DFT-r2SCAN gives Cu in dilute solid solution in Ti16Ru15Cu (space group Fm-3m) (remark: with the Cu on Ti) a heat of solution of the dopant at saturation of 0.41 eV.